DFT results

Within SevenNet-l3i5 (machine-learned potential), hexagonal NbSe (niobium monoselenide) in P-6m2, #187 is found to have an elastic constant C44 of 31.78 GPa, a Poisson's ratio (Hill average) of 0.394, a longitudinal speed of sound in a polycrystal of 4.825 km/s, a transverse speed of sound in a polycrystal of 2.021 km/s and an elastic Debye temperature of 256.6 K.
tetragonal CaIr2SiGe in I4mm, #107 was studied in PET-OMat-S (machine-learned potential), where its elastic constant C44 equals 65.36 GPa, its Poisson's ratio (Hill average) equals 0.252, its longitudinal speed of sound in a polycrystal equals 4.795 km/s, its transverse speed of sound in a polycrystal equals 2.763 km/s and its elastic Debye temperature equals 351.0 K.
Within SevenNet-0 (machine-learned potential), tetragonal Fe-Rh-Pt compound FeRh2Pt in I-4m2, #119 is found to have an elastic constant C44 of 91.15 GPa, a Poisson's ratio (Hill average) of 0.369, a longitudinal speed of sound in a polycrystal of 4.694 km/s, a transverse speed of sound in a polycrystal of 2.136 km/s and an elastic Debye temperature of 297.5 K.
tetragonal Fe-Pt-Ni compound Fe2Pt3Ni in P4/mmm, #123 was studied in PET-OMat-S (machine-learned potential), where its elastic constant C44 equals 104.2 GPa, its Poisson's ratio (Hill average) equals 0.289, its longitudinal speed of sound in a polycrystal equals 4.323 km/s, its transverse speed of sound in a polycrystal equals 2.355 km/s and its elastic Debye temperature equals 326.4 K.